DFT results

r²SCAN gives YPdPtAg intermetallic (Pmmm) an interband ε2 (0.5 eV) of 19, an interband ε2 (0.75 eV) of 30, an interband ε2 (1 eV) of 36, an interband ε2 (1.25 eV) of 34, an interband ε2 (1.5 eV) of 27 and an interband ε2 (2 eV) of 25.
r²SCAN gives IrPdZnGa intermetallic (F-43m) an energy of formation of -0.49 eV/atom.
r2SCAN+U predicts that quadruple perovskite SrCu3Fe4O12 has an elastic constant (C11) of 336 GPa, an elastic constant (C12) of 130 GPa and an elastic constant (C44) of 92.9 GPa.
r²SCAN predicts that LaAu9Ga3 intermetallic (C2/m) has a states at Fermi level with spin-orbit coupling of 0.31 per eV per atom.
r²SCAN predicts that SrLaIn4 intermetallic (F-43m) has a permittivity at 633 nm (ε1) of -4.7 and a permittivity at 633 nm (ε2) of 17.
r²SCAN gives Cu8In3Sn intermetallic (R3m) a unscreened plasma energy of free electrons of 5.67 eV, a lowest plasmon of 13.36 eV, a plasmonic quality −ε1/ε2 at 633 nm of 0.74, a sunlight absorbed by an opaque piece of 25 %, a daylight through a 10 nm film of 17 % and a width of hyperbolic range of 0.00 eV.
r²SCAN predicts that barium silver antimonide (BaAg4Sb2) (P4_2/mnm) has a mean Bader basin volume (Ba) of 26.6 Å³, a mean Bader basin volume (Ag) of 21.0 Å³ and a mean Bader basin volume (Sb) of 29.8 Å³.
HSE06 gives potassium strontium antimonide (KSrSb) (P4/nmm) a theoretical least direct gap of 1.90 eV, a theoretical band gap with spin-orbit coupling of 1.75 eV and a theoretical least direct gap with spin-orbit coupling of 1.77 eV.